amorphous InGaZnO4, O atom (bonded to 4 Zn at 1.91 to 2.07 Å), defect-free, quenched sample 6; LAK on r2SCAN geometries (remark: such values missed their lab check; a learned potential made the glass); quadrupole coupling C_Q of ¹⁷O 2.68 MHz